DFT results

HfNiP (Pnma), interstitial He / DFT-r2SCAN / binding energy of one added He atom: -3.92 eV / volume that one added He atom takes up: 7.1 Å³ / change of the cell's net moment with one He atom added: 0.00 μB
scandium hafnium carbide (Sc2HfC2) (P-3m1), He interstitial defect (He(i)) / DFT-r2SCAN / binding energy of one added He atom: -1.41 eV / volume that one added He atom takes up: 4.9 Å³ / change of the cell's net moment with one He atom added: -1.42 μB